Simulation summary

Within DFT-r2SCAN, SnO2 (P42/mnm) doped on the Sn site at an atomic ratio Sb/(Sb+Sn) of 4.17% (1.1×10²¹ cm⁻³) (periodic array of neutral dopants, at the undoped r2SCAN lattice, site symmetry mmm) (remark: not checked against measurements) is found to have an average first-shell distance around antimony of 2.008 angstrom, a minimum nearest-neighbour distance of Sb of 2.005 angstrom, a largest first-shell Sb–neighbor separation of 2.010 angstrom, a Sb off-centering distance of 0.00 angstrom and a mean radius R_1 of the replaced atom's first coordination shell in the dopant-free host of 2.064 angstrom.
Within DFT-r2SCAN, Si3Ge (P-4m2) with Sb on 2.08% of the Ge sites (2.5×10²⁰ cm⁻³) (ordered alloy, periodic array of neutral dopants, at the undoped r2SCAN lattice, site symmetry -42m) (remark: not checked against measurements) is found to have an average first-shell distance around antimony of 2.566 angstrom, a Sb off-centering distance of 0.00 angstrom and a mean radius R_1 of the replaced atom's first coordination shell in the dopant-free host of 2.396 angstrom.